Computed values

rVV10 run on Sn2BiNbO6 (space group R3) finished: effective mass of electrons = 1.14 m_e
mBEEF run on ScSb3Se6 (space group R3m) finished: effective mass of electrons = 0.25 m_e
N12 run on NaRbTe (space group P-62m) finished: effective mass of electrons = 0.19 m_e
r²SCAN+D4 run on K2HOCl (space group P2_1/m) finished: effective mass of electrons = 0.47 m_e
r²SCAN+D4 run on Ga2SSe2 (space group I4_1md) finished: effective mass of electrons = 0.24 m_e
r2SCAN run on LiInSeS (space group I212121) finished: effective mass of electrons = 0.28 m_e
PBEsol run on RbAgCaH4 (space group I4mm) finished: effective mass of electrons = 1.15 m_e
PBEsol run on ordered Cd0.5Zn1.5GeO4 (space group R-3m) finished: effective mass of electrons = 0.21 m_e
PBEsol+D3(BJ) run on RbBrF2 (space group R-3m) finished: effective mass of electrons = 1.05 m_e
LDA run on CaBiAsO6 (space group P312) finished: effective mass of electrons = 0.41 m_e
LDA (VWN) run on LiScSTe (space group P3m1) finished: effective mass of electrons = 1.29 m_e
PBEsol run on lithium gallium disulfide (space group I-42d) finished: effective mass of electrons = 0.33 m_e
PBEsol run on ScGa4AlP6 (space group P3m1) finished: effective mass of electrons = 1.24 m_e
PBEsol run on Sc2In2Ga3N7 (space group R3m) finished: effective mass of electrons = 0.28 m_e
r²SCAN+SOC run on YGa2AlAs4 (space group I-42m) finished: effective mass of electrons = 0.13 m_e
rVV10 run on MgBiSbF12 (space group P1) finished: effective mass of electrons = 1.31 m_e
PBEsol run on BeCd3S2Se2 (space group R3m) finished: effective mass of electrons = 0.12 m_e
AM05 run on BaSnSeO6 (space group P312) finished: effective mass of electrons = 0.52 m_e
r2SCAN run on RbCaAt3 (space group P6_3/mmc) finished: effective mass of electrons = 0.28 m_e
HSE06 run on Rb6Au4BrCl (space group I4/mmm) finished: effective mass of electrons = 0.38 m_e
HISS run on AgCuAl2Te4 (space group I-42m) finished: effective mass of electrons = 0.17 m_e
GAM run on ordered Ga2Si0.5Ge0.5Se (space group I-4) finished: effective mass of electrons = 0.07 m_e
LDA run on BaCa2O3 (space group Immm) (remark: doubtful) finished: effective mass of electrons = 0.55 m_e
r²SCAN+D3(BJ)-ATM run on NaB2NbO6 (space group R-3) (remark: doubtful) finished: effective mass of electrons = 1.45 m_e
r²SCAN+D3(BJ) run on GeSn2S3Se3 (space group R3) finished: effective mass of electrons = 0.37 m_e
mTASK run on RbYSeTe (space group R3m) finished: effective mass of electrons = 0.62 m_e
mTASK run on In2Al4P5As (space group P3m1) finished: effective mass of electrons = 0.33 m_e
r2SCAN run on ordered Ga0.6Al0.4P0.4Sb0.6 (space group R3m) (remark: doubtful) finished: effective mass of electrons = 0.18 m_e
HSE06 run on SrLi2SiSSe3 (space group Cm) finished: effective mass of electrons = 0.40 m_e
LDA run on H4PbNCl3 (space group R3) finished: effective mass of electrons = 0.51 m_e
TPSS run on Pb3STeSe (space group Cmcm) finished: effective mass of electrons = 0.15 m_e
r2SCAN run on ordered Sr0.8Ca0.2S (space group I4/mmm) (remark: doubtful) finished: effective mass of electrons = 0.42 m_e